Calculations on polar o-ZrO₂ with 6.25% of the cations replaced by Er and 1.56% of the O sites left vacant as compensation ((001) layer under equibiaxial strain of 0%, one Zr₃₀Er₂O₆₃ special quasi-random cell, domain-wall-free switching through Pbcm with oxygen displaced across the cation layers) with r2SCAN (remark: the same calculation in r2SCAN+rVV10 missed its lab check; real films switch at far lower fields) yield a homogeneous-switching coercive field from the path's steepest slope, forward of 16.1 MV/cm and an intrinsic coercive field from the maximum slope of the switching path, backward of 15.4 MV/cm.